Relaxed structures from a DFT study of the aqueous cleavage of the Zr-O bond of ZrF3-OSi(OH)3 (a cluster model of a silicate of Zr) by OH⁻; 3 further explicit waters, hydrolysis

They can include metastable forms and fragments. Learned potentials proposed many of the starting structures.

The reactants' complex (3 F, 10 H, 8 O, 1 Si and 1 Zr atoms, charge -1, singlet), relaxed in B3LYP-D4 in a continuum of water:
23
pbc="F F F"
O 1.746 -1.513 -1.432
Si 1.73 0.118 -1.233
O 0.712 0.84 -2.312
O 3.259 0.555 -1.655
O 1.337 0.526 0.27
Zr 0.311 0.844 2
F -0.915 1.124 3.599
F 0.584 2.855 1.95
F 1.888 0.501 3.176
O -0.476 -1.079 1.881
O -1.802 -0.028 -1.486
O -1.516 1.449 0.721
O -0.695 -2.258 -0.443
H 0.923 -1.956 -1.113
H -0.241 0.651 -2.161
H 3.501 1.488 -1.573
H -1.18 -1.353 2.487
H -2.646 -0.088 -1.958
H -1.567 -0.948 -1.198
H -1.56 2.384 0.464
H -1.691 0.922 -0.108
H -0.636 -1.885 0.494
H -1.067 -3.148 -0.369

The products' complex (3 F, 10 H, 8 O, 1 Si and 1 Zr atoms, charge -1, singlet), relaxed in B3LYP-D4 in a continuum of water:
23
pbc="F F F"
O -1.544 1.834 0.419
Si -2.129 0.607 1.307
O -3.61 0.97 1.9
O -1.232 0.235 2.61
O -2.194 -0.686 0.261
Zr 2.033 -0.175 0.083
F 3.67 0.714 0.792
F 2.954 -1.982 0.093
F 2.636 -0.006 -1.878
O 1.024 1.64 0.043
O 0.557 -0.401 -3.541
O 0.221 -1.081 -0.948
O 1.091 -0.709 1.845
H -0.548 1.809 0.234
H -4.302 1.25 1.283
H -0.317 -0.13 2.387
H 1.46 2.498 0.143
H 1.45 -0.209 -3.179
H 0.686 -1.133 -4.164
H -0.679 -0.989 -0.549
H 0.144 -0.912 -1.921
H -2.532 -1.528 0.605
H 1.16 -1.617 2.175
